Calculated properties

At the PBEsol level, tetragonal Ir₂YCa (space group P4/mmm) (remark: without LO-TO splitting) shows a maximum zone-center phonon frequency (no LO-TO splitting) of 261 cm⁻¹.

According to rev-vdW-DF2, hexagonal AgK₃Te (space group P6₃/m) (remark: doubtful) has a density of states N(E) averaged over approximately EF ± 0.2 eV of 0.401 states/eV per atom.

At the rVV10 level, monoclinic GaCl₂Br (space group C2/m) shows an atomic volume of 29.9 Å^3/atom.

According to r²SCAN, tetragonal MoWCdSrO₈ (space group I-4) (remark: doubtful) has a hole effective mass (harmonic mean over directions) of 2.432 m0.

According to r²SCAN, Sc2InN3 (space group Immm) (+3% uniaxial strain along [100]) has an energy relative to the unstrained structure of 11.01 meV atom⁻¹ and a uniaxial stress (tension positive) of 9.907 GPa.

According to PBEsol, tetragonal aluminium thiophosphate (AlPS₄) (space group I-4) (+1.5% biaxial strain in the (001) plane) has an energy relative to the unstrained structure of 0.354 meV atom⁻¹ and a mean biaxial stress (tension positive) of 0.304 GPa.

According to HSE06, cubic CdCu₃ (space group Pm-3m) (remark: doubtful: it includes the strain energy of another functional's geometry) has a ΔEf of 0.04 eV atom⁻¹.

According to r²SCAN, YScIn2N4 (space group I-4m2) (+3% biaxial strain in the (001) plane) has a calculated minimum vertical band gap of 1.832 eV.